Computed values

crystal, symmetry, observed, functional, result
Tl2BeSnTe4, I-42m, -, r²SCAN+rVV10 shifted to the HSE06 gap, n⊥c (λ = 589 nm) 3.87; c-axis refractive index at 589 nm 5.00
Rb2PtBr3Cl, Amm2, -, r²SCAN+rVV10 shifted to the HSE06 gap, na(589 nm) 1.68; refractive index for 589 nm light polarised parallel to the b-axis 1.91; c-axis refractive index at 589 nm 1.87
C13H21NO4S, C2, -, r²SCAN+rVV10 shifted to the HSE06 gap, n(589 nm) at 51° from c 1.65; real part of the refractive index at 589 nm with the electric field 25° off the a axis 1.65; refractive index for 589 nm light polarised parallel to the b-axis 1.66
Na2InAlF6, R3, -, r²SCAN shifted to the HSE06 gap, n⊥c (λ = 589 nm) 1.58; c-axis refractive index at 589 nm 1.60
FrBCl4, Pmn21, -, r²SCAN+rVV10 shifted to the HSE06 gap, na(589 nm) 1.65; refractive index for 589 nm light polarised parallel to the b-axis 1.65; c-axis refractive index at 589 nm 1.66
Zr2BrCl3, P-6m2, -, r²SCAN+rVV10 shifted to the HSE06 gap, n⊥c (λ = 589 nm) 5.03; c-axis refractive index at 589 nm 2.47
wurtzite MgSe, P63mc, "MgSe (rock salt, Fm-3m): refractive index 2.44 (at 589 nm)", r²SCAN+rVV10 shifted to the HSE06 gap, n⊥c (λ = 589 nm) 2.16; c-axis refractive index at 589 nm 2.18
Bi17W3O33, P1, -, r²SCAN+U shifted to the HSE06 gap, real part of the refractive index at 589 nm with the electric field 28° off the a axis 2.33; n(589 nm) at 36° from c 2.65; n(589 nm) at 60° from c 2.68
Li2AgPbF8, Cmmm, -, r²SCAN shifted to the HSE06 gap, na(589 nm) 1.92; refractive index for 589 nm light polarised parallel to the b-axis 1.54; c-axis refractive index at 589 nm 1.61
LiGd3SiS7, P63, -, r²SCAN shifted to the HSE06 gap, n⊥c (λ = 589 nm) 2.67; c-axis refractive index at 589 nm 2.66
LiTeO2Br, P21/m, -, r²SCAN+rVV10 shifted to the HSE06 gap, real part of the refractive index at 589 nm with the electric field 42° off the a axis 2.10; refractive index for 589 nm light polarised parallel to the b-axis 2.35; n(589 nm) at 37° from c 2.38
RbGeCl3, P21/m, -, r²SCAN+rVV10 shifted to the HSE06 gap, c-axis refractive index at 589 nm 1.80; refractive index for 589 nm light polarised parallel to the b-axis 1.86; index of refraction for 589 nm light polarized perpendicular to the bc-plane 1.89
Li2CoRh2O6, C2/m, -, r²SCAN+U shifted to the HSE06 gap, refractive index at 589 nm normal to the ab plane 2.18; na(589 nm) 2.65; refractive index for 589 nm light polarised parallel to the b-axis 3.38
KCu2ICl2, P21/m, -, r²SCAN+rVV10 shifted to the HSE06 gap, n(589 nm) at 33° from c 1.99; refractive index for 589 nm light polarised parallel to the b-axis 2.00; real part of the refractive index at 589 nm with the electric field 12° off the a axis 2.09
RbSr2LaBr8, P2/m, -, r²SCAN+rVV10 shifted to the HSE06 gap, n(589 nm) at 23° from c 1.71; real part of the refractive index at 589 nm with the electric field 23° off the a axis 1.73; refractive index for 589 nm light polarised parallel to the b-axis 1.74
CsAs, P-62m, -, r²SCAN+rVV10 shifted to the HSE06 gap, n⊥c (λ = 589 nm) 2.69; c-axis refractive index at 589 nm 2.53
Zn2Se3O8, C2/c, -, r²SCAN shifted to the HSE06 gap, real part of the refractive index at 589 nm with the electric field 50° off the a axis 1.84; refractive index for 589 nm light polarised parallel to the b-axis 1.86; n(589 nm) at 38° from c 2.03
KTlOsCl6, C2, -, r²SCAN+rVV10 shifted to the HSE06 gap, n(589 nm) at 21° from c 1.88; real part of the refractive index at 589 nm with the electric field 49° off the a axis 2.07; refractive index for 589 nm light polarised parallel to the b-axis 2.20
ZnBeS2, Cm, -, r²SCAN shifted to the HSE06 gap, refractive index for 589 nm light polarised parallel to the b-axis 2.30; real part of the refractive index at 589 nm with the electric field 26° off the a axis 2.32; n(589 nm) at 53° from c 2.34
Li5NbO5, C2/m, -, r²SCAN shifted to the HSE06 gap, refractive index for 589 nm light polarised parallel to the b-axis 1.91; real part of the refractive index at 589 nm with the electric field 22° off the a axis 1.93; n(589 nm) at 41° from c 1.96
C11H15Cl2NO6, P-1, -, r²SCAN+rVV10 shifted to the HSE06 gap, n(589 nm) at 38° from c 1.67; real part of the refractive index at 589 nm with the electric field 34° off the a axis 1.85; 589 nm refractive index along an indicatrix axis inclined at 22° to b 2.17
Ba5Sn2P6, Pbam, -, r²SCAN+rVV10 shifted to the HSE06 gap, na(589 nm) 3.37; refractive index for 589 nm light polarised parallel to the b-axis 3.39; c-axis refractive index at 589 nm 3.68
LaNbRh2Sb2, Pmn21, -, r²SCAN shifted to the HSE06 gap, na(589 nm) 5.19; refractive index for 589 nm light polarised parallel to the b-axis 5.42; c-axis refractive index at 589 nm 5.33
NaEuCu2F8, I422, -, r²SCAN shifted to the HSE06 gap, n⊥c (λ = 589 nm) 1.54; c-axis refractive index at 589 nm 1.59